Calculated properties

Crystal  Symmetry  measured  Functional  Remark  Formation energy per atom [eV/atom]
GaIn3N7Sc3  R3m  -  MACE-MPA-0 (machine-learned potential)  -  -0.70
CdPbS2  R-3m  -  GGA-PBEsol  -  -0.55
Mg5Pd  P-62m  -  HSE  -  -0.27
Rh3Ru5  Amm2  -  GGA-PBEsol  -  0.01
MgCdZn2O4  Pmm2  -  HSE  doubtful: it includes the strain energy of another functional's geometry  -1.70
dimagnesium titanate (Mg2TiO4)  P-3m1  Mg2TiO4 (Fd-3m): formation enthalpy -2164 kJ/mol, or -3.2041 eV/atom (298 K)  DFT-LDA  -  -3.00
Sc2TiNbGe2  P-4m2  -  GGA-PBEsol  -  -0.75
GaIn2N4Sc  Cmmm  -  r2SCAN+D3(BJ)-ATM+SOC  -  -0.53